Computed values

r2SCAN molecular dynamics predicts that the recoil ejection of SiCl3 from the surface of initially clean Si(100)-p(2×2) (asymmetric dimers) with 8.5 Cl/nm² added (SiCl3 with 1 Si-Si bond to the surface given 3.378 eV of translational energy straight out along the normal, its Si starting 1.35 Å under the highest atom, single run in a 1.18 nm² cell at 0 K) (remark: may be off, as the trajectory didn't conserve energy well) has a rise of the SiCl3 (at 23.68 fs) of 0.5 Å, a rise of the SiCl3 (at 51.5 fs) of 1.01 Å, a rise of the SiCl3 (at 87.27 fs) of 1.51 Å, a rise of the SiCl3 (at 158.82 fs) of 2.01 Å and a rise of the SiCl3 (at 425.12 fs) of 2.51 Å.